DFT results

Calculations on Cu$_{4}$MnMg (F$\bar{4}$3m) with r²SCAN yield a calculated band gap of 0.00 eV.

With r²SCAN, we obtain for ScCo$_{2}$TlSe$_{4}$ (P$\bar{3}$m1) a volume of 23.9 Å³/atom.

With r²SCAN, we obtain for Mn2NiCuAs2 (Pmn21) a shear modulus of 33.6 GPa and a Young's modulus of 90.9 GPa.

Calculations on CaSbO$_{2}$Cl (Cmcm) with r²SCAN yield a volume of 17.2 Å³/atom.

With HSE, we obtain for KCaAs (P4/nmm) a volume of 33.6 Å³/atom.

With GGA-PBE, we obtain for Ce2ZnAs4 (P-4m2) a density of 6.77 g/cm³, an energy above competing phases of 0 meV/atom, a cohesive energy of 4.00 eV/atom and a states at Fermi level of 1.60 per eV per atom.

Calculations on BiMg$_{2}$I (I$\bar{4}$2d) with GGA-PBE yield a formation energy of -0.41 eV/atom.

With mBJ, we obtain for SnCs (C2/c) a calculated excess of the least direct gap over the band gap in mBJ of 0.04 eV.

Calculations on Fe$_{2}$CaO$_{4}$ (Cmc2$_{1}$) with HSE yield a largest atomic moment of 3.70 μB, a magnetisation of 0.00 T and a lead of parallel spins over the best other order of -291 meV per magnetic atom. Experimentally, Fe2CaO4 (Pnma) has an ordered moment of 4 μB (for Fe, 4.2 K).

With a learned potential, on a structure that the potential relaxed and DFT didn't, we obtain for FeSrAsO (P6$_{3}$mc) a volume by a learned potential, on a structure that it relaxed and DFT didn't of 20.13 Å³ per atom, a formation energy by a learned potential, on a structure that it relaxed and DFT didn't of -1.483 eV per atom and an energy above rivals by a learned potential, on a structure that it relaxed and DFT didn't of 164 meV per atom.

Calculations on Rh$_{4}$LaBaSi$_{4}$ (Cmmm) with r²SCAN yield a formation energy of -0.98 eV/atom.

With r2SCAN+rVV10, we obtain for Na2PtO3 (C2/m) a net magnetic moment of 0.00 μB/atom.